First-principles data

r²SCAN run on orthorhombic Al₂TiO₅ (Pnnm), pressurized to 5 GPa finished: electron band mass = 2.16 m0